Simulation summary

wurtzite MgTe, at 3 GPa by PET-MAD-S 1.6+D3(BJ) (machine-learned potential) -> mean lattice thermal conductivity at 300 K 7.228 W/(m K), lattice thermal conductivity across the c axis at 300 K 6.723 W/(m K), lattice thermal conductivity along the c axis at 300 K 8.238 W/(m K), mean lattice thermal conductivity at 300 K with a single isotope of each element 7.475 W/(m K)